{"compound": "Hf3Ti2C5", "space_group": "C2/m", "system": "point defect Ag_Ti, on 1 of 6 sublattice sites", "method": "optB88-vdW", "remark": "doubtful: it includes the strain energy of another functional's geometry", "energy of substitution [eV]": 6.91}
{"compound": "ScHf2ZrN4", "space_group": "P2/m", "system": "point defect S_N (next to 3 Hf, 1 Sc and 2 Zr), on 1 of 16 sublattice sites", "method": "DFT-HSE06", "energy of substitution [eV]": 2.56}
{"compound": "Li2CoSnS4", "space_group": "Pc", "system": "point defect Ni_Li (site 2 of 2), on 1 of 8 sublattice sites", "method": "PET-OMat-S (machine-learned potential)", "energy of substitution [eV]": 2.14}
{"compound": "β-arsenic(III) telluride", "system": "point defect Pb_As, on 1 of 14 sublattice sites", "method": "PBEsol+D3(BJ)", "remark": "doubtful: it includes the strain energy of another functional's geometry", "energy of substitution [eV]": 0.18}
{"compound": "tetradymite (Bi2Te2S)", "system": "point defect P_Te, on 1 of 14 sublattice sites", "method": "r2SCAN+D3(BJ)", "energy of substitution [eV]": 1.63}
{"compound": "K2SnHfSe4", "space_group": "P2/m", "system": "point defect In_Sn, on 1 of 4 sublattice sites", "method": "PET-MAD-S 1.6 (machine-learned potential)", "energy of substitution [eV]": -0.29}
{"compound": "3R graphite (carbon)", "system": "point defect P_C, on 1 of 50 sublattice sites", "method": "rVV10", "remark": "doubtful: a reported test of magnetic order or of stability may not show what is said of it", "energy of substitution [eV]": 3.41}
{"compound": "HfZrTa2Se8", "space_group": "Cm", "system": "point defect Br_Se (site 6 of 8), on 1 of 16 sublattice sites", "method": "PET-MAD-S 1.6 (machine-learned potential)", "remark": "doubtful: it includes the strain energy of another functional's geometry", "energy of substitution [eV]": -0.33}
{"compound": "La4SbP2Se", "space_group": "P2/m", "system": "point defect As_P (site 1 of 2), on 1 of 8 sublattice sites", "method": "r2SCAN+D4", "energy of substitution [eV]": -0.02}
{"compound": "Al", "space_group": "I4/mmm", "system": "Bi substituting for Al, 1 in 36", "method": "DFT-HSE06", "energy of substitution [eV]": 1.61}
{"compound": "SrCa5Te6", "space_group": "C2/m", "system": "point defect Bi_Te (site 1 of 2), on 1 of 18 sublattice sites", "method": "DFT (LDA)", "remark": "doubtful: it includes the strain energy of another functional's geometry", "energy of substitution [eV]": 2.56}
{"compound": "copper germanium sulphide", "space_group": "Imm2", "system": "point defect Br_S (next to 2 Cu and 2 Ge), on 1 of 15 sublattice sites", "method": "DFT-r2SCAN", "energy of substitution [eV]": 0.99}